Simulation summary

Formula, Symmetry, System, Functional, Softest optical mode frequency at q = 0 (negative if unstable) [cm-1]
Ge2BiSbSe5, Cm, +0.5% uniaxial strain along [100], DFT (PBEsol), -45.70
hexagonal SnRuMg2, "P6_3/mmc, hexagonal", -, DFT (PBEsol), 69.08